Simulation summary

ordered Sn0.25Si0.25Ge0.5 (P-4m2, No. 115), Pb at the Si position (site 1 of 2), sublattice concentration 1/8
functional: HSE06
remark: doubtful: it includes the strain energy of another functional's geometry
energy of substitution: 0.54 eV

Cs4AgI3 (Cmmm, No. 65), Te at the I position (site 2 of 2), sublattice concentration 1/12
functional: HSE06
remark: doubtful: it includes the strain energy of another functional's geometry
energy of substitution: 2.42 eV

SrNiCuGa (R3m, No. 160), Zn at the Cu position, sublattice concentration 1/8
functional: r²SCAN+SOC
remark: doubtful: it includes the strain energy of another functional's geometry
energy of substitution: -0.21 eV

Pd3Ni5Ge4 (Pm, No. 6), Cu at the Pd position (site 1 of 3), sublattice concentration 1/6
functional: r2SCAN
energy of substitution: 0.79 eV

B19 TiPd (Pmma, No. 51), Nb at the Ti position, sublattice concentration 1/16
functional: PET-MAD-S 1.6 (machine-learned potential)
energy of substitution: 0.59 eV

Au4Sn3 (I-43d), Bi substituting for Sn, 1 in 12
functional: r2SCAN
energy of substitution: 0.20 eV

Ca2AgAl7 (P4mm, No. 99), Mg at the Ag position, sublattice concentration 1/4
functional: PET-OMat-S (machine-learned potential)
energy of substitution: 0.95 eV

CrAl3 (I4/mmm), Sb substituting for Cr, 1 in 8
functional: r2SCAN
energy of substitution: 3.00 eV

Sc2InAlN4 (Cmmm), Ca substituting for Sc, 1 in 8
functional: mBEEF
remark: doubtful: it includes the strain energy of another functional's geometry
energy of substitution: 3.98 eV

Ga5AlAs5Sb (Cm, No. 8), Bi at the Sb position, sublattice concentration 1/4
functional: LDA
remark: doubtful: it includes the strain energy of another functional's geometry
energy of substitution: 0.56 eV

Ga5Al3As8 (R3m), Pb substituting for Al (site 2 of 3), 1 in 9
functional: PET-OMat-S (machine-learned potential)
energy of substitution: 1.78 eV

KNa2BO3 (Pmmn, No. 59), Sr at the Na position, sublattice concentration 1/8
functional: PBEsol
energy of substitution: 0.34 eV